- ordered Cd0.8Zn0.2Se (space group R3m, #160): r2SCAN net magnetization 0.00 Bohr magnetons per atom